First-principles data

tetragonal ordered Ba0.5Sr0.5F2 [P4/mmm, No. 123]; PBE (remark: doubtful: it includes the strain energy of another functional's geometry); energy of mixing from BaF2 and SrF2 in the Fm-3m structure: 16.57 meV/atom